Simulation summary

amorphous indium gallium zinc oxide with an atomic ratio of In:Ga:Zn = 5:1:3, H atom (neighbours In at 1.79 Å (which has 5 O), In at 2.38 Å (5 O); nearest O at 2.79 and 2.96 Å) at an O vacancy holding two H (charge 0; as two H on metals; the missing O was bonded to 3 In and 1 Zn; nearest metals In at 2.0 Å, In at 2.5 Å, Zn at 2.5 Å, In at 2.7 Å and In at 2.8 Å) | HSE06 on r²SCAN geometries (remark: such values missed their lab check, which had only other elements; a learned potential made the glass; includes a lasting rearrangement of the glass) | electric quadrupole coupling constant C_Q of the ²H nucleus: 0.056 MHz | quadrupole asymmetry parameter η: 0.13
initially bare Mo(110), after adsorbing 4.8 H per nm², reaction 1/2 H2(g) → H(surface), 0.84 nm² cell | r²SCAN+rVV10 (remark: this method missed its lab check) | cumulative average reaction energy up to this coverage, starting from zero: -0.83 eV | average reaction energy from 3.6 per nm² to this coverage: -0.83 eV
aqueous [Ti(OH)3(H2O)3]⁺, distorted octahedral, singlet | B3LYP-D4/C-PCM with no outer waters | shortest bond distance r(Ti–OH): 1.815 Å | longest Ti–OH bond: 1.823 Å | shortest Ti–O(aqua) bond length: 2.198 Å | longest Ti–O(H2O) bond: 2.219 Å
InGaZnO₄ (amorphous, low density, 5.53 g/cm³), O atom (bonded to 2 Ga and 1 Zn at 1.85 to 1.93 Å), pristine structure from quench run 2 | HSE06 on r²SCAN geometries (remark: such values missed their lab check; a learned potential made the glass) | ¹⁷O NMR quadrupolar coupling parameter C_Q: 5.21 MHz
zincblende AlP (F-43m), antimony on the aluminum site, charge state +2, free-carrier scattering neglected, defect concentration 1 × 10²⁰ cm⁻³, T = 300 K, RTA | PBEsol (partly with r²SCAN force constants) + T-matrix and Boltzmann transport (remark: the same calculation in r2SCAN missed its lab check on dopants that give free carriers; the defect's scattering is probably a little low) | 50% accumulation frequency of the lattice thermal conductivity: 2.7 THz | phonon MFP Λ at κ_cum/κL = 50%: 75 nm
the reaction Ti(NH3)I4* → Ti(NH2)I4* + H* on N/Ti-terminated TiN(100) | optB88-vdW//rev-vdW-DF2 (remark: this method puts whole depositions too far uphill) | ΔE_rxn (species adsorbed separately): 0.69 eV
gaseous AlOCl, name: chlorooxoaluminium | r²SCAN-D4//ωB97X-D3(BJ) (remark: not checked against measurements) | first vertical ionization energy: 10.18 eV | adiabatic ionisation energy: 9.90 eV | EA_v: 1.03 eV | electron affinity E(optimized neutral) − E(optimized anion): 1.80 eV | vertical detachment energy of the anion: 2.59 eV
AlMo₃ (Pm-3n), O trapped at a vacancy of Mo, O coordinated by 1 Al and 3 Mo | r2SCAN meta-GGA | Bader charge on O: -1.36 e | oxygen atomic volume V from Bader partitioning: 10.8 Å³
HF on the bare tungsten (110) surface, undissociated, 0.88 molecules/nm² | rev-vdW-DF2 (remark: at best metastable, as a reacted form is lower in r2SCAN+rVV10) | shortest bond from adsorbate F to surface W: 2.44 Å
low quartz (SiO₂), gold on the silicon site, M_tot = 1 μ_B at q = -2, M_tot = 0 μ_B at q = -3, metastable state at q = -2 | DD-r²SCAN (remark: an unsure charge correction; one vibration describes it poorly; such values missed their lab check) | electron–phonon coupling strength (Huang–Rhys factor) in charge state -2, from the geometry of charge state -3: 67 | effective phonon frequency ħΩ for charge state -2 in the -2/-3 configuration coordinate diagram: 19 meV | electron–phonon coupling strength (Huang–Rhys factor) in charge state -3, from the geometry of charge state -2: 79 | effective phonon frequency ħΩ for charge state -3 in the -2/-3 configuration coordinate diagram: 17 meV | PL FWHM (0 K, hole capture, initial charge -3): 0.53 eV
Li2AgSn (Fm-3m), r2SCAN structure | HSE06 + Boltzmann transport with a constant mean free path (remark: the same calculation in r2SCAN missed its lab check; the lattice has imaginary phonons at 295 K in one or more functionals) | single-band carrier concentration at 295 K from the absolute value of the mean RH: 7.45 ×10²² cm⁻³ | μH/λ at 295 K (mean free path λ in nm): 0.779 cm²/Vs
reaction InCl₂(AsH₃)(g) + e⁻ → InCl₂(g) + AsH₃⁺(g) + 2e⁻ | ωB97M-V//ωB97X-D3(BJ) (remark: not checked against measurements) | thermodynamic threshold (T = 0 K): 10.06 eV
SiH₃N(CH₃)₂ adsorbate on the Si termination of HfSi(210) (axis convention b < c < a) | r²SCAN+rVV10//rev-vdW-DF2 (remark: the same calculation in rev-vdW-DF2 missed its lab check on binding energies) | G_ads (harmonic), 10 Pa, 200 °C: -0.46 eV | G_ads (harmonic), 10 Pa, 300 °C: -0.17 eV | G_ads (harmonic), 10 Pa, 400 °C: 0.12 eV
Ba + Os system (two neutral atoms in free space), spin-polarized (unrestricted), lowest state found | scalar-relativistic Hartree-Fock (remark: unlike r2SCAN's) | 2M_S at R = 0.8 Å: 2 | 2M_S at R = 1 Å: 2 | 2M_S at R = 1.8 Å: 2
Al₃Ni₅ (Cmmm), aluminum-on-nickel antisite defect, the 4h Ni site, with the a axis shorter than b | r²SCAN + dilute-defect thermodynamics (remark: not checked against measurements) | effective defect formation energy in the stoichiometric compound at low temperature: 1.59 eV
gas-phase dissociation WO2(OH)(OtBu)⁺ → WO(OH)(OtBu) + O⁺ | ωB97M-V//ωB97X-D3(BJ) (remark: not checked against measurements) | D(0 K): 10.67 eV
NiAs-type RhTe, monocrystalline, zero surface specularity, mean over crystallographic orientations | r²SCAN + a Boltzmann size-effect model (remark: not checked against measurements; its bulk resistivity comes from a calculation that missed its lab check) | thin-film resistivity at 295 K and 5 nm thickness: 36.2 uOhm cm | thin-film resistivity at 295 K and 10 nm thickness: 30.6 uOhm cm | thin-film resistivity at 295 K and 20 nm thickness: 27.8 uOhm cm | thin-film resistivity at 295 K and 50 nm thickness: 26.3 uOhm cm
one Al atom on free-standing monolayer 1H-NbS2 with one S vacancy in the upper face | r²SCAN+rVV10 on rev-vdW-DF2 geometries (remark: not checked against measurements; noisy, as this method makes the sheet falsely magnetic) | penetration barrier from above, relative to the landing site: 2.36 eV | Ea for penetration of the sheet from below, from the landing site: 1.97 eV
a Ge dangling bond (backed by two Ge and one O) near the interface of GeO2 on Ge(001), 0.9 Å into the Ge from interface 1, total charge 0, reaction: Ge-H + H2O → Ge-OH + H2 | r2SCAN meta-GGA (remark: one path at one site in one model; an end point may not be fully relaxed; more than one step, with one saddle converged; the products have a lower arrangement; not checked against measurements) | reverse activation energy: 0.51 eV
clean Ru(0001), butylphosphonic acid adsorbed, cell footprint 1.01 nm² | RPBE//r²SCAN+rVV10 (remark: not checked against measurements) | E_ads of the molecule (negative = bound): 0.05 eV
bare RuAl(110) surface, B atom (bonded to 3 Cl) of intact adsorbed BCl3, surface concentration Γ = 1.00 nm⁻² | r²SCAN on r²SCAN+rVV10 geometries (remark: at best metastable, as a reacted form is lower) | ground-state partial charge on B from Bader analysis: 2.03 e | Bader charge of B with the core hole (hole charge included): 0.45 e | gain in QTAIM electron population of the adsorbate due to the core hole (exaggerates the charge transfer): 1.13
4H-SiC (P6₃mc), nitrogen on the carbon site next to a vacant silicon site, 4H phase, -1 charge state, spin-1 state, on the C h site and the Si k site, near-Cs symmetry | r²SCAN on HSE06 geometries | total carbon spin population: 1.91 electrons | total nitrogen spin population: 0.00 electrons | total silicon spin population: 0.09 electrons
reaction Si(NH₂)(NHSiH₃)₃ + H₂SO₄ → NH₃ + Si(NHSiH₃)₃(OS(O)₂(OH)) in water, 1 M undissociated species in pure water, implicit solvent only | PBE0-D3(BJ)/SMD//B3LYP-D4 (remark: checked against only a few measurements) | Gibbs free energy of reaction at 25 °C: -77.1 kJ mol⁻¹
bare GaN(10-10) slab with one Al replacing the nearest like top-layer atom that is not bonded to the active site, reaction NH3(g) → NH2* + H* (dissociative adsorption; NH2 goes to the Ga atom and H to the N atom) at two bonded surface atoms (bare Ga and bare N), cell cross-section 1.32 nm² parallel to the surface | ωB97M-V//r²SCAN+rVV10 (remark: r2SCAN+rVV10 missed its lab check on barriers; a higher saddle may lie on the way) | ΔETS with reactants at infinite separation as reference: -0.68 eV | reverse activation energy: 1.50 eV
amorphous indium gallium zinc oxide with an atomic ratio of In:Ga:Zn = 1:1:2, O atom (bonded to 3 Zn; 2.76 Å from the defect) at interstitial H (charge +1; as a hydroxyl; nearest metals Zn at 2.3 Å, In at 2.5 Å, Zn at 2.6 Å, In at 2.7 Å and Zn at 3.2 Å) | HSE06 on r²SCAN geometries (remark: such values missed their lab check; a learned potential made the glass) | ¹⁷O NMR quadrupolar coupling parameter C_Q: 4.19 MHz
•Si≡(Ge,O,Si) dangling bond near the interface of the HfO₂/SiO₂/Si₀.₅Ge₀.₅(001) stack with the Si₀.₅Ge₀.₅ strained to Si, 0.4 Å into the Si0.5Ge0.5 from interface 4, the lower (001) face of Si0.5Ge0.5 against SiO2, total charge +1, reaction: Si-H + H on an anion → bare Si + H2 | r2SCAN meta-GGA (remark: one path at one site in one model; the same calculation in HSE06 missed its lab check) | transition state (TS) energy with the zero set at the non-interacting neutral dangling bond, gas-phase H₂ and Si₀.₅Ge₀.₅ valence-band-edge hole: 0.91 eV | final-state energy minus the summed energies of the lone neutral dangling bond, gas-phase H₂ and a hole at the Si₀.₅Ge₀.₅ valence band edge: 0.19 eV
2H-MoSe2 (P63/mmc) with Re on 2% of the Mo sites (3.2×10²⁰ cm⁻³), bulk layered crystal, periodic array of neutral dopants, at the undoped r2SCAN+rVV10 lattice, no spin-orbit coupling | LAK on r²SCAN+rVV10 geometries (remark: not checked against measurements) | shift ΔE of the lowest CBM-derived majority-spin level upon doping: -0.062 eV | spectral weight of the lowest CBM-derived majority-spin level: 41 % | dopant-induced energy shift of the second-lowest level arising from conduction-band-edge splitting in the majority-spin channel: -0.013 eV | spectral weight of the second-lowest level into which the conduction band edge splits (majority spin): 55 %
AlTiN₂ (I4₁/amd), tin diffusing by the vacancy mechanism, ordered alloy, substitutional on the N site, paired with a N vacancy | optB86b-vdW on r²SCAN geometries (remark: the same calculation in r2SCAN missed its lab check) | activation energy of diffusion at a fixed vacancy concentration: 2.13 eV
gas-phase dissociative electron attachment e⁻ + SiEt2 → SiEt + C2H5⁻ | CCSD(T)//ωB97X-D3(BJ) (remark: not checked against measurements) | thermodynamic threshold (T = 0 K): 3.21 eV
amorphous Si3N4 with 4.3 NH2 and 4.3 NH per nm², reaction [C2F3O2]* + MoO2Cl2 → Cl* + [C2F3O2]MoO2Cl at a full inhibitor layer of CF3COOH (bound by CF3COOH + NH2* → C2O2F3* + NH3; 3.4 per nm²), 1.16 nm² cell | r²SCAN+rVV10 (remark: not checked against measurements; its edge-sharing tetrahedra may be unusually reactive; one patch of a glass that a learned potential made; the slab has a lower form) | ΔE‡ relative to the separated reactants: 1.30 eV | reaction barrier from the adsorbed state: 2.13 eV | E(adsorbed products) − E(separated reactants): 0.23 eV | reaction energy between isolated reactants and isolated products: 0.77 eV
AlH(CH₃)Cl* on Al-terminated θ-CuAl₂(001) | detailed balance with unit sticking on RPBE//rev-vdW-DF2 (remark: the same calculation in rev-vdW-DF2 missed its lab check on binding energies) | log10 of the thermal desorption rate constant k_des in s⁻¹ at 200 °C: 5.7 | log10 of the thermal desorption rate constant k_des in s⁻¹ at 300 °C: 7.7 | log10 of the thermal desorption rate constant k_des in s⁻¹ at 400 °C: 9.1
amorphous In-Ga-Zn oxide (In:Ga:Zn = 1:4:1), Ga atom (neighbours O at 1.83, 1.86 and 1.96 Å; H at 2.20 Å; nearest metal Ga at 3.01 Å; 1.87 Å from the defect) with the most spin in its sphere at an O vacancy holding two H (charge +1; as H2; the missing O was bonded to 3 Ga; nearest metals Ga at 1.9 Å, Ga at 2.4 Å, Ga at 2.8 Å, Ga at 3.0 Å and Ga at 3.2 Å) | r2SCAN meta-GGA (remark: not checked against measurements; a learned potential made the glass; this method's Ga and In couplings were 30 to 70% too small in two measured radicals; the isotropic part lacks core polarization; this form is never the stable one in HSE06) | isotropic ⁶⁹Ga hyperfine interaction A_iso: 3440 MHz | ⁶⁹Ga principal HFCC (smallest in magnitude): 3358 MHz | ⁶⁹Ga HFC tensor principal value of intermediate magnitude: 3359 MHz | principal ⁶⁹Ga hyperfine coupling constant of largest magnitude: 3602 MHz